{"compound": "densified vitreous SiO2", "system": "one triplet O2 molecule, at the bottleneck of one simulation cell, in a ring of 10 Si and 10 O, centered 1.96 Å from the nearest atom of the unperturbed glass, shortest O–O contact 2.38 Å", "method": "r2SCAN on r2SCAN+rVV10 geometries", "remark": "not checked against measurements; the glass is a bond-switching model; the search can miss sites where the gas takes an electron or reacts", "energy barrier for permeation from the gas phase to the highest saddle point on the most favourable path through the glass [eV]": 1.21, "Ea for diffusion (highest transition state on the easiest route through the glass vs. the most stable site) [eV]": 1.27}
{"compound": "amorphous Al2SiO5 network", "system": "reaction Si-O + HF → Si-F + H-O of one molecule with one Si-O bond, at one 1.64 Å bond picked as typical, with the attacked Si bonded to 4 O, and the leaving O to 1 Si and 1 Al at an angle of 129° to the bond, before the molecule comes", "method": "r2SCAN+rVV10", "remark": "a learned potential made the glass", "QTAIM charge of the attacked Si center [e]": 3.25, "net atomic charge of the leaving O from Bader analysis [e]": -1.64}
{"compound": "a-Al2O3 surface, no adsorbates", "system": "reaction Al* + BF3(g) → [1 B in Al's place]* + AlF3(g) at a top Al atom (originally bonded to 3 O), in-plane supercell area: 1.11 nm2", "method": "r2SCAN+rVV10", "remark": "not checked against measurements; one patch of a glass that a learned potential made", "reaction energy of the conversion [eV]": -0.17}
{"compound": "orthorhombic Ba3Li4Sb4", "space_group": "Immm", "system": "relaxed using the r2SCAN functional, a the shortest axis and c the longest", "method": "r2SCAN + SOC", "remark": "without dispersion, so weakly bound layers or chains may lie too far apart; its Fermi surface is small, so slight doping could change this greatly; it has a gap, or nearly one, in some functional, so may be no metal", "mean Fermi velocity vF [×10⁵ m/s]": 2.73}